(100) Pd₂SnTi surface (I4/mmm), 4.3-Å-thick slab
functional: r²SCAN+D3(BJ)-ATM
vacuum work function: 4.38 eV